Computed values

We ran r2SCAN on Ba2CrRuO6 (R-3m) and found that its ΔE$_{f}$ is -2.4 eV atom⁻¹.